First-principles data

At the r2SCAN with HSE06 band edges level, an Ag-on-Bi antisite defect (Ag_Bi) in orthorhombic AgBi2InS5 (space group #36) (site 4a at 0 0.35 0.28, in the growth that favours it most) (remark: further charges may be stable) shows a formation energy with Fermi level in mid gap of 0.37 eV.